Computed values

crystal  space group  system  theory  remark  result
MgLaCu2  Fm-3m, no. 225  +3.6% (111) biaxial strain  PBEsol  -  V/N 20 Å³/atom
ordered Hg0.5Zn0.5S0.5Se0.5  Cm, no. 8  -  PET-OMat-S (machine-learned potential)  -  incompressibility 52 GPa
WMoGa  I4mm, no. 107  -  LDA  -  V/N 15 Å³/atom
CsRb2ReO4  I-4, no. 82  -  HSE06  -  enthalpy of formation -1.6 eV/atom
BaCaLaNbO6  I-4, no. 82  -  WC  doubtful: it includes the strain energy of another functional's geometry  enthalpy of formation -3.0 eV/atom
Al2Ti4O11  P-1, no. 2  -  HSE06+D3(BJ)  -  V/N 13 Å³/atom
ordered Ga0.6Al0.4As0.6P0.4  Cm, no. 8  -  GW (G0W0 from PBEsol)  -  calculated minimum vertical band gap 1.966 eV
Mg2VO3  Immm  -  r²SCAN  -  V/N 9 Å³/atom